zirconium (space group P6_3/mmc), migration of the Cr interstitial; r²SCAN (remark: this method missed its lab check); energy of the highest saddle above the substitutional guest 1.74 eV